HISS+SOC gives ordered RhCd0.5Hg1.5 (Cmmm) a D(E) averaged from about 0.2 eV below to about 0.2 eV above EF of 0.237 states/eV per atom.
LDA gives Au2BaGaMg (I-4m2) an enthalpy of formation of -0.63 eV per atom.
HSE06 predicts that ordered Sn0.5Si0.5O2 (Pmn2_1) has a calculated bandgap of 4.00 eV.
PET-MAD-S 1.6 (machine-learned potential) gives ordered LaZn0.5Cd0.5 (Pmm2) a lowest ω_opt(Γ) (< 0 if imaginary) of 32.53 1/cm.
r2SCAN predicts that TiC (P6/mmm) has a calculated bandgap of 0.00 eV.
PET-OMat-S (machine-learned potential) gives PdNiSi2 (Pmm2) a B0 of 160 GPa.
PET-MAD-S 1.6 (machine-learned potential) gives ordered In0.8Al0.2Sb (I-4) (remark: without LO-TO splitting) a maximum zone-center phonon frequency (no LO-TO splitting) of 292 1/cm.
SevenNet-0 (machine-learned potential) gives rutile-type iridium oxide (uniaxial [001] strain of -1.5%) an E_strained − E_unstrained of 1.691 meV/atom and an applied uniaxial stress (σ > 0 for tension) of -3.326 GPa.
PBEsol gives Ge8Pb3Sn (Pmm2) a lowest ω_opt(Γ) (< 0 if imaginary) of 10.34 1/cm.
rVV10 gives Hf2S3Te3Zr (P3m1) a V/N of 26.9 Å³/atom.
r2SCAN gives Li6S2Se (I4/mmm) a unit-cell edge length a of 4.091 Å, a c lattice constant of 17.39 Å, a calculated density of 2.108 g cm⁻³, an avg. NN distance rNN of 2.494 Å, a min. S–1NN distance of 2.486 Å and a longest S–X distance (X = first-shell neighbor) of 2.489 Å.
r2SCAN predicts that B4TaTi (Pmmm) (superlattice period 1 + 1) has a V/N of 8.8 Å³/atom.
r2SCAN gives InSbSn (P3m1) (fixed AuSnSb cell) a lowest ω_opt(Γ) (< 0 if imaginary) of 115.6 1/cm.
r2SCAN+SOC predicts that Hf2Sn (P63/mmc) (remark: doubtful) has a D(E) averaged from about 0.2 eV below to about 0.2 eV above EF of 0.379 states/eV per atom.
LDA predicts that AsP6Sb (R3) has a V/N of 20.3 Å³/atom.
HSE06 predicts that SrZrO3 (Pnma) (+4.5% shear strain between [010] and [100]) has a calculated minimum direct band gap of 5.251 eV.
BEEF-vdW predicts that CaPd2Ga3 (P6/mmm) has a calculated bandgap of 0.00 eV.
MACE-MPA-0 (machine-learned potential) predicts that AlAs3In3Sb (R3m) has a V/N of 29.6 Å³/atom.
LDA predicts that Ge2LaPtSi (I4mm) has a D(E) averaged from about 0.2 eV below to about 0.2 eV above EF of 0.281 states/eV per atom.
PET-OMAD-S (machine-learned potential) predicts that Pb4SiGe3 (P3m1) has an enthalpy of formation of 0.29 eV per atom.
r2SCAN predicts that CsHgInBr6 (P312) has a calculated density of 4.258 g cm⁻³, an avg. NN distance rNN of 2.819 Å, a unit-cell edge length a of 7.118 Å, a c lattice constant of 8.245 Å and an average nearest-neighbor distance at the 2-coordinate Br site of 2.763 Å.
MACE-MPA-0 (machine-learned potential) predicts that Al5Ge (Cmmm) has a Voigt–Reuss–Hill shear modulus of 19.70 GPa, a Young's modulus E in the Hill approximation of 54.31 GPa, a ν_VRH of 0.378, a longitudinal sound speed in the polycrystalline material of 5.422 km s⁻¹, an aggregate shear-wave velocity VS of 2.398 km s⁻¹ and a Debye temperature (elastic) of 314.8 K.
r2SCAN gives F6NiZr (Fm-3m) (-0.75% isotropic strain within the (001) plane) (remark: without LO-TO splitting) a maximum zone-center phonon frequency (no LO-TO splitting) of 682 1/cm.
r2SCAN predicts that ordered Sc0.5In0.5N (P4/nmm) (+0.75% isotropic strain within the (001) plane) has an E_strained − E_unstrained of 1.276 meV/atom and a mean in-plane stress σ∥ (positive = tensile) of 2.475 GPa.